First-principles data

Calculations on the recoil ejection of Br from the surface of initially bare Si(100), with buckled dimers (p(2×2)), then modified (added Br: 1.7 per nm²) (kick along the outward normal to the Br atom, which has 1 Br-Si bond to the surface and is outermost, 1.18 nm² cell at 0 K) with r2SCAN molecular dynamics (remark: this method missed its lab check on differences between elements' cohesive energies) yield a threshold recoil energy of 4.76 eV and a ratio of the threshold recoil energy to the frozen-atom removal energy of 1.31.

Calculations on the recoil ejection of AsS from the surface of GaAs(100)-(2×2), ending in As-S pairs (kick along the outward normal to the group AsS as a whole with ligands that it shared with its neighbours, which has 2 As-Ga and 2 S-Ga bonds to the surface and whose As is outermost, 1.28 nm² cell at 0 K) with r2SCAN molecular dynamics (remark: not checked against measurements; the threshold for a recoil of one of its atoms alone could be quite different) yield a threshold recoil energy of 7.40 eV and a ratio of the threshold recoil energy to the frozen-atom removal energy of 1.05.

Calculations on the recoil ejection of Ti from the surface of (100) surface of TiN, initially bare, where 2.8 N per nm² are each replaced by 3 Cl (outward normal recoil of Ti (1 Ti-N, 4 Ti-Cl surface bonds, depth 0.48 Å below the top atom), cell area 0.71 nm², 0 K) with r2SCAN molecular dynamics (remark: not checked against measurements; the free atom's calculated spin isn't the real one's) yield a threshold recoil energy of 9.52 eV and a ratio of the threshold recoil energy to the frozen-atom removal energy of 0.97.

Calculations on the recoil ejection of O from the surface of initially bare Al(111), then modified (added O: 7.3 per nm²) (kick along the outward normal to the O atom, which has 3 O-Al bonds to the surface and is outermost, 0.83 nm² cell at 0 K) with r2SCAN molecular dynamics (remark: this method missed its lab check on differences between elements' cohesive energies) yield a threshold recoil energy of 10.4 eV and a ratio of the threshold recoil energy to the frozen-atom removal energy of 1.25.

Calculations on the recoil ejection of Hf from the surface of m-HfO2(-111) bearing 2.3 nm⁻² terminal and 2.3 nm⁻² bridging OH, then with Br substituted for OH at 0.8 nm⁻² (outward normal recoil of Hf (6 Hf-O, 1 Hf-Br surface bonds, depth 2.12 Å below the top atom), cell area 1.31 nm², 0 K) with r2SCAN molecular dynamics (remark: not checked against measurements; it passes close to another atom) yield a threshold recoil energy (at which the Hf leaves as HfBrO(OH)) of 21.6 eV.

Calculations on the recoil ejection of Cl from the surface of Mo(110), with half a layer of O in threefold hollows (2×1), then modified (added Cl: 3.6 per nm²) (1.12 nm² slab at 0 K, outermost Cl launched along the outward normal, 3 bonds to substrate Mo) with r2SCAN molecular dynamics (remark: this method missed its lab check on differences between elements' cohesive energies) yield a threshold recoil energy of 4.16 eV and a ratio of the threshold recoil energy to the frozen-atom removal energy of 1.02.

Calculations on the recoil ejection of F from the surface of hydroxylated α-Al2O3(0001), with 15.3 bridging OH per nm², then modified (added HF: 0.7 per nm²) (primary knock-on atom F, 3.22 Å deeper than the outermost atom, 2 F–Al bonds to the slab, directed along the normal toward vacuum, 1.37 nm² cell, 0 K) with r2SCAN molecular dynamics (remark: not checked against measurements; it probably comes clear as an ion, and the cost of making it neutral is counted) yield a threshold recoil energy of 9.48 eV and a ratio of the threshold recoil energy to the frozen-atom removal energy of 1.22.

Calculations on the recoil ejection of F from the surface of initially bare diamond(100), with symmetric dimers (2×1), then modified (added F: 7.9 per nm²) (outermost F atom with 1 F-C bond to the surface, recoil along the outward surface normal, 1.01 nm² cell, 0 K) with r2SCAN molecular dynamics (remark: this method missed its lab check on differences between elements' cohesive energies) yield a threshold recoil energy of 5.60 eV and a ratio of the threshold recoil energy to the frozen-atom removal energy of 1.12.

With r2SCAN molecular dynamics, we obtain for the recoil ejection of ZnF from the surface of wurtzite-phase ZnO (10-10), bare prior to replacing O with 2 F (0.7 per square nanometre) (ZnF (bridging ligands included) kicked normal to and out of the surface, 2 Zn-O, 1 Zn-F and 1 F-Zn bonds to the surface, Zn lying 1.36 Å below the top atom, 1.34 nm² lateral cell, 0 K) (remark: not checked against measurements; the threshold for a recoil of one of its atoms alone could be quite different) a threshold recoil energy of 7.90 eV and a ratio of the threshold recoil energy to the frozen-atom removal energy of 1.26.

With r2SCAN molecular dynamics, we obtain for the recoil ejection of Ni from the surface of bare Ni(111) surface (outward normal kick, outermost Ni site with 9 Ni-Ni bonds to the surface, 0.62 nm² surface cell at 0 K) (remark: this method missed its lab check on differences between elements' cohesive energies) a threshold recoil energy of 6.20 eV and a ratio of the threshold recoil energy to the frozen-atom removal energy of 1.05.

With r2SCAN molecular dynamics, we obtain for the recoil ejection of O from the surface of Pt(111), with a quarter layer of O in fcc hollows (2×2) (kick along the outward normal to the O atom, which has 3 O-Pt bonds to the surface and is outermost, 1.07 nm² cell at 0 K) (remark: this method missed its lab check on differences between elements' cohesive energies) a threshold recoil energy of 4.31 eV and a ratio of the threshold recoil energy to the frozen-atom removal energy of 1.01.

With r2SCAN molecular dynamics, we obtain for the recoil ejection of SiF(OH) from the surface of (0001) surface of α-quartz SiO2, originally bare and siloxane-terminated, then dosed with 3.5 HF per nm² (whole SiF(OH) group kicked along the outward surface normal, 2 Si–O bonds to the surface, group's Si atom 2.08 Å below the topmost atom, 1.44 nm² cell, 0 K) (remark: not checked against measurements; may be off, as the trajectory didn't conserve energy well; the threshold for a recoil of one of its atoms alone could be quite different) a threshold recoil energy (at which the Si leaves as SiFO(OH)) of 19.6 eV.

Calculations on the recoil ejection of CuCl from the surface of Cl/Cu(110) at a coverage of 8.4 atoms/nm² (whole-group outward normal kick of CuCl (shared ligands counted), surface bonds 7 Cu-Cu + 1 Cu-Cl + 2 Cl-Cu, Cu depth 1.82 Å below the highest atom, 0.72 nm² cell at 0 K) with r2SCAN molecular dynamics (remark: this method missed its lab check on differences between elements' cohesive energies; it probably has to squeeze past another atom; the threshold for a recoil of one of its atoms alone could be quite different) yield a threshold recoil energy of 5.45 eV and a ratio of the threshold recoil energy to the frozen-atom removal energy of 1.36.